Calculated properties

1. Bi3Ni(010) in Pnma, No. 62, 6.1 Å film: DFT-r2SCAN (remark: doubtful) near-Fermi-level density of states (DOS, window half-width ≈ 0.2 eV) 0.533 states/eV per atom